amorphous In-Ga-O with In:Ga = 3:1, O atom (of those within 4 Å) whose 1s level changes most at an O vacancy holding two H (charge 0) by DFT (r2SCAN) (remark: such values missed their lab check; a learned potential made the glass) → size of the quadrupole coupling C_Q of ¹⁷O (mean over 4 sites) 3.26 MHz, size of the quadrupole coupling C_Q of ¹⁷O (lowest of 4 sites) 2.22 MHz, size of the quadrupole coupling C_Q of ¹⁷O (highest of 4 sites) 5.74 MHz, scatter (1σ) of the size of the quadrupole coupling C_Q of ¹⁷O (over 4 sites) 1.67 MHz